DFT results

Sn5Ge2Si3 [#44], -2.4% biaxial strain in the (100) plane by HISS => strain energy per atom 15.08 meV per atom, mean in-plane stress (negative in compression) -3.713 GPa
Cs2MoOBr5 [#107], +1.5% biaxial strain in the (001) plane by CHGNet 0.3.0 (machine-learned potential) => strain energy per atom 0.387 meV per atom, mean in-plane stress (negative in compression) 0.107 GPa
MgZn3S2Se2 [#160], -0.5% uniaxial strain along [0001] by BEEF-vdW => strain energy per atom 0.194 meV per atom, uniaxial stress σ (positive in tension) -0.462 GPa
fluorite-type SrCl2, -2.4% uniaxial strain along [110] by rVV10 => strain energy per atom 1.585 meV per atom, uniaxial stress σ (positive in tension) -0.734 GPa
GaAlInB2N5 [Cm], -2.4% biaxial strain in the (001) plane by DFT-r2SCAN => strain energy per atom 15.15 meV per atom, mean in-plane stress (negative in compression) -11.09 GPa
PbSnSe2 [P4/mmm], +1.6% biaxial strain in the (001) plane, other dimensions held by DFT (LDA) => strain energy per atom 6.280 meV per atom, mean in-plane stress (negative in compression) 2.393 GPa
BiSbAlS4Br [#8], -1.6% biaxial strain in the (001) plane by r2SCAN+D3(BJ)-ATM => strain energy per atom 3.564 meV per atom, mean in-plane stress (negative in compression) -1.514 GPa
ScZn2SbO6 [#146], +3.6% uniaxial strain along [0001], other dimensions held by DFT-PBEsol => strain energy per atom 10.81 meV per atom, uniaxial stress σ (positive in tension) 8.435 GPa
rock salt SrO [#225], +0.75% uniaxial strain along [001] by PET-OMat-S (machine-learned potential) => strain energy per atom 0.379 meV per atom, uniaxial stress σ (positive in tension) 0.945 GPa
δ-WC, +2.4% uniaxial strain along [0001], other dimensions held by SevenNet-0 (machine-learned potential) => strain energy per atom 15.08 meV per atom, uniaxial stress σ (positive in tension) 18.89 GPa
RbScO2 [P63/mmc], +1% uniaxial strain along [1-100] by DFT-r2SCAN => strain energy per atom 0.910 meV per atom, uniaxial stress σ (positive in tension) 1.982 GPa
Mg2Zn2S3Se [#156], +2% uniaxial strain along [11-20] by DFT-PBEsol => strain energy per atom 1.672 meV per atom, uniaxial stress σ (positive in tension) 1.225 GPa
GaSnSb [P-3m1], +3% uniaxial strain along [1-100], other dimensions held by MACE-MPA-0 (machine-learned potential) => strain energy per atom 5.500 meV per atom, uniaxial stress σ (positive in tension) 1.777 GPa
WSSe [#164], -1.6% biaxial strain in the (0001) plane by PET-OMat-S+D3(BJ) (machine-learned potential) => strain energy per atom 7.653 meV per atom, mean in-plane stress (negative in compression) -4.181 GPa
Hg3Zn2Te5 [#119], +2.4% uniaxial strain along [001] by DFT (LDA) => strain energy per atom 1.708 meV per atom, uniaxial stress σ (positive in tension) 0.777 GPa
Hf2SnS3Se3 [#156], -1.5% biaxial strain in the (0001) plane by DFT (LDA) => strain energy per atom 4.848 meV per atom, mean in-plane stress (negative in compression) -2.337 GPa
WMo2S5Te [#156], +1% biaxial strain in the (0001) plane by HSE06+D3(BJ) => strain energy per atom 3.116 meV per atom, mean in-plane stress (negative in compression) 2.915 GPa
MgMnCo2 [P4/mmm], -0.75% biaxial strain in the (001) plane by PET-OMat-S (machine-learned potential) => strain energy per atom 1.131 meV per atom, mean in-plane stress (negative in compression) -1.868 GPa
Rb2PdF3Cl [Amm2], +6.75% shear strain between [001] and [010] by SevenNet-l3i5 (machine-learned potential) => strain energy per atom 4.073 meV per atom, τ 0.784 GPa
PdSe2 [#14], -2% biaxial strain in the (001) plane by rVV10 => strain energy per atom 2.471 meV per atom, mean in-plane stress (negative in compression) -0.915 GPa
TeS2 [#164], +3% biaxial strain in the (0001) plane, other dimensions held by r2SCAN+D3(BJ) => strain energy per atom 16.50 meV per atom, mean in-plane stress (negative in compression) 3.474 GPa
Ag4Au2TaNbS8 [#115], -3% biaxial strain in the (001) plane by DFT-r2SCAN => strain energy per atom 9.979 meV per atom, mean in-plane stress (negative in compression) -2.084 GPa
Hf2Mn3Ir [R-3m], -3% biaxial strain in the (11-20) plane by HSEsol (remark: not the ground state; doubtful) => strain energy per atom 31.27 meV per atom, mean in-plane stress (negative in compression) -10.74 GPa
CsI2 [#12], +2% biaxial strain in the (100) plane by DFT (LDA) => strain energy per atom 2.455 meV per atom, mean in-plane stress (negative in compression) 0.403 GPa
thortveitite (Sc2Si2O7) [#12], -3% biaxial strain in the (100) plane by DFT-r2SCAN => strain energy per atom 17.18 meV per atom, mean in-plane stress (negative in compression) -8.046 GPa
InGa3PSb2As [#25], -2% uniaxial strain along [001] by r2SCAN+D3(BJ)-ATM => strain energy per atom 2.219 meV per atom, uniaxial stress σ (positive in tension) -1.332 GPa
Nb3In [Pm-3n], +1% biaxial strain in the (110) plane, other dimensions held by PET-OMAD-S (machine-learned potential) => strain energy per atom 3.397 meV per atom, mean in-plane stress (negative in compression) 2.899 GPa
trigonal AgC2N3 [#152], +4.5% shear strain between [0001] and [11-20] by DFT-r2SCAN => strain energy per atom 0.254 meV per atom, τ 0.127 GPa
Rh3Ag2Sb [#164], -2.4% biaxial strain in the (0001) plane by PET-OMAD-S (machine-learned potential) => strain energy per atom 20.41 meV per atom, mean in-plane stress (negative in compression) -9.052 GPa
RbScTe2 [P63/mmc], -0.8% biaxial strain in the (0001) plane by DFT-PBEsol => strain energy per atom 0.829 meV per atom, mean in-plane stress (negative in compression) -0.512 GPa
LiMgH3 [#161], +2.25% shear strain between [11-20] and [1-100] by r2SCAN+D3(BJ) => strain energy per atom 0.523 meV per atom, τ 0.820 GPa
beta-Sn [I41/amd], +1% biaxial strain in the (110) plane by PET-OMAD-S (machine-learned potential) => strain energy per atom 1.444 meV per atom, mean in-plane stress (negative in compression) 0.848 GPa